Ta6Nb5V3B8C8 (Cm)
functional: r2SCAN
shear modulus: 223 GPa
Young's modulus: 539 GPa

NaNbSiO5 (P21/c)
functional: r2SCAN
shear modulus: 54 GPa
Young's modulus: 135 GPa

In2Cs3Sb3 (Cmcm, no. 63)
functional: r2SCAN
shear modulus: 11 GPa
Young's modulus: 26 GPa

RbCuZrS3 (P21/m)
functional: r2SCAN
shear modulus: 24 GPa
Young's modulus: 61 GPa